At the r2SCAN meta-GGA level, the (40-1) surface of Cu3Sn4 (space group C2/m) shows a specific surface energy of 0.57 J m-2.

At the r2SCAN meta-GGA level, hexagonal Ba3OsN3 (space group P63/m) shows a V/N of 23.2 Å³/atom.

According to r²SCAN+rVV10, a (100)-oriented orthorhombic Ba2SnSb3 surface (space group Pnma) has a specific surface energy of 0.44 J m-2.

According to HSE06 hybrid DFT, tetragonal Y3Si6N11 (space group P4bm) has a ΔHf of -1.42 eV atom⁻¹.

At the r²SCAN+rVV10 level, rhombohedral TaNb2VSe8 (space group R3m) shows an elongation of the equilibrium crystal shape of 1, a flatness of the crystal's equilibrium form of 4.41, a surface area fraction of the dominant form on the equilibrium crystal shape of 54 %, an average surface energy γ_avg of the Wulff particle of 0.40 J m-2 and a formation energy of a 5 nm nanoparticle of -0.845 eV atom⁻¹.

At the r2SCAN meta-GGA level, Lu3Pt5 (space group P-62m) shows a calculated density of 16.20 g/cm^3, a signed distance to the hull of all other phases (positive above) of -8 meV atom⁻¹, an atomization energy per atom of 6.44 eV atom⁻¹ and an electronic DOS g(EF) of 0.34 per eV per atom.

At the HSE06 hybrid DFT level, tetragonal ordered Hg0.75Zn0.25Te (space group I-42m) shows a calculated smallest valence-to-conduction band separation at the same k-point of 0.47 eV.

According to r2SCAN meta-GGA, a (102)-oriented orthorhombic UVC2 surface (space group Pnma) has a specific surface energy of 2.51 J m-2.

At the r2SCAN meta-GGA level, a (1-10)-oriented trigonal Ag18CoN6Se5O18 surface (space group P3) shows a specific surface energy of 0.49 J m-2.

At the r2SCAN meta-GGA level, a (111)-oriented monoclinic Ca3Al2TiSi3O13F2 surface (space group Cc) (remark: may be polar) shows a specific surface energy of 1.58 J m-2.

At the r²SCAN+U level, tetragonal BaMn2V2O8 (space group I41/acd) shows a surface oxygen vacancy formation energy of 4.25 eV.

According to r²SCAN, with faces that a learned potential relaxed and DFT didn't, monoclinic Sr3Ge2N2 (space group P21/m) has a formation energy of a 5 nm nanoparticle from MLIP-relaxed slabs (no DFT relaxation) of -0.652 eV atom⁻¹.